{"compound": "BiHf", "space_group": "P213, No. 198", "method": "r2SCAN meta-GGA", "volume [Å³ per atom]": 23.9}
{"compound": "Ti2LaBaO6", "space_group": "P4/mmm, No. 123", "system": "P = 10 GPa", "method": "r2SCAN meta-GGA", "lattice constant a [Å]": 3.910, "c-axis lattice parameter [Å]": 7.786, "crystallographic density Dx [g/cm^3]": 6.527, "mean nearest-neighbour (NN) spacing [Å]": 2.102, "minimum distance from Ti to its nearest neighbors [Å]": 1.931, "distance from titanium to the furthest atom in its first coordination sphere [Å]": 1.962}
{"compound": "ordered Cd0.6Zn0.4S0.2Te0.8", "space_group": "Cm, No. 8", "system": "P = 2 GPa", "method": "GLLB-SC", "electron effective mass m* [m_0]": 0.10}
{"compound": "Pt3AgSi6", "space_group": "R-3m", "method": "MACE-MPA-0 (machine-learned potential)", "volume [Å³ per atom]": 16.8}
{"compound": "In2CF2", "space_group": "P-3m1, No. 164", "method": "GGA-PBEsol", "stiffness matrix element C44 [GPa]": 61.21, "νH": 0.322, "longitudinal sound speed in the polycrystalline material [km/s]": 4.951, "isotropic aggregate VS [km/s]": 2.538, "Debye characteristic temperature from elastic data [K]": 359.0}
{"compound": "MoTaS2Se2", "system": "freestanding sheet, +4% uniaxial strain along the shortest lattice vector", "method": "MACE-MPA-0 (machine-learned potential)", "energy difference ΔE with respect to the unstrained lattice [meV per atom]": 11.17, "uniaxial membrane stress (negative in compression) [N/m]": 2.670}
{"compound": "Cd3Zn2Se3Te2", "space_group": "R3m", "method": "GGA-PBEsol", "heat of formation [eV per atom]": -0.33}
{"compound": "VCdBr4", "space_group": "C2/m", "system": "spins parallel", "method": "GAM", "net magnetization [Bohr magnetons per atom]": 0.50}
{"compound": "Sn3InNb2", "space_group": "Fdd2, No. 43", "method": "rMS-RPBEl", "remark": "doubtful: it includes the strain energy of another functional's geometry", "heat of formation [eV per atom]": -0.13}
{"compound": "Sr4Li3AgTe4F4", "space_group": "I-42m", "system": "-2% uniaxial strain along [110]", "method": "r2SCAN meta-GGA", "average lateral strain [%]": 0.564}
{"compound": "TiTaIrNi5", "space_group": "Pmm2", "system": "-1.5% biaxial strain in the (010) plane", "method": "DFT-LDA", "remark": "doubtful: the average over energy may be far from the value at the Fermi level itself, and can even change the other way", "DOS within ~0.2 eV of EF [states/eV per atom]": 0.371}
{"compound": "Cu2GaTiS4", "space_group": "I-4", "system": "on the lattice of Cu2GaAlS4", "method": "GGA-PBEsol", "net magnetization [Bohr magnetons per atom]": 0.12}
{"compound": "GaIn6As7", "space_group": "R3, No. 146", "method": "MACE-MPA-0 (machine-learned potential)", "volume [Å³ per atom]": 28.9}
{"compound": "ZnCu2O3", "space_group": "P-3m1, No. 164", "method": "MACE-MPA-0 (machine-learned potential)", "heat of formation [eV per atom]": -0.80}
{"compound": "SnFeNbLi", "space_group": "F-43m, No. 216", "method": "LDA (VWN)", "direction-averaged hole mass mh (harmonic mean) [m_0]": 0.895}
{"compound": "Ti3Pd5", "space_group": "P4/mmm", "system": "at 5 GPa", "method": "r2SCAN meta-GGA", "DOS within ~0.2 eV of EF [states/eV per atom]": 0.614}
{"compound": "AgPd", "space_group": "Pmmn, No. 59", "method": "rev-vdW-DF2", "computed E_gap [eV]": 0.00}
{"compound": "NiCuCo10", "space_group": "Cm, No. 8", "method": "GGA-PBEsol", "net magnetization [Bohr magnetons per atom]": 1.34}
{"compound": "InN", "space_group": "P42/mnm", "measured": "InN (P63mc): formation enthalpy = -4.8 kcal/mol, or -0.104 eV/atom (298 K)", "method": "DFT-LDA", "heat of formation [eV per atom]": -0.28}
{"compound": "Li4HF3", "space_group": "Pm-3m, No. 221", "method": "PET-MAD-S 1.6+D3(BJ) (machine-learned potential)", "remark": "without LO-TO splitting", "highest phonon wavenumber at q = 0 (without LO–TO splitting) [cm^-1]": 997}
{"compound": "PdNiCo8", "space_group": "P3m1, No. 156", "method": "GGA-PBEsol", "volume [Å³ per atom]": 10.9}
{"compound": "zincblende Si0.5Ge0.5", "method": "HSE06 hybrid DFT", "volume [Å³ per atom]": 21.3}
{"compound": "ordered Ba0.25Ca0.75Se", "space_group": "I4/mmm, No. 139", "method": "GGA-PBEsol", "heat of formation [eV per atom]": -1.96}
{"compound": "AlFeLa2S6", "space_group": "Fm-3m, No. 225", "method": "GGA-PBEsol", "remark": "doubtful", "net magnetization [Bohr magnetons per atom]": 0.20}